Simulation summary

HISS gives V_O near the a-SiO2/a-InGaZnO4 interface, model 2 (5.7 Å into the amorphous SiO2 from interface 2, at a site bonded to 2 Si) (remark: one site in one model; a metastable level in HSE06; not converged with the cell's size; the same calculation in HSE06 missed its lab check) a transition level above valence band of amorphous InGaZnO4 (+2/+1) of 3.35 eV and a transition level above valence band of amorphous InGaZnO4 (+1/0) of 2.80 eV.